Calculated properties

Formula & Symmetry & Case & Theory & Remark & Result \\
\hline
(11-20) rhombohedral NiPtCoSi3 surface & R3m & 3.7 Å slab & r2SCAN meta-GGA & doubtful: the cells may differ in a second way, such as a distortion that only some of them made, so their differences needn't come from the stated change & electronic DOS in a window of about ±0.2 eV centered on the Fermi energy 0.654 states/eV per atom \\
intermetallic Ca$_{2}$Cu$_{3}$ & - & (10$\bar{1}$0) thin film, about 11 Å thick & WC & doubtful & electronic DOS in a window of about ±0.2 eV centered on the Fermi energy 0.557 states/eV per atom \\
intermetallic CoPt$_{3}$ & R$\bar{3}$m, no. 166 & (11$\bar{2}$0) surface, 5.4 Å film & r2SCAN meta-GGA & - & electronic DOS in a window of about ±0.2 eV centered on the Fermi energy 1.035 states/eV per atom; DOS spin polarization near E$_{F}$ -32.92 %; largest local magnetic moment (spin contribution) 2.338 Bohr magnetons \\
intermetallic YHfIr$_{2}$ & P4/mmm, no. 123 & (110) surface, 6.8 Å film & vdW-DF2 & - & electronic DOS in a window of about ±0.2 eV centered on the Fermi energy 0.612 states/eV per atom \\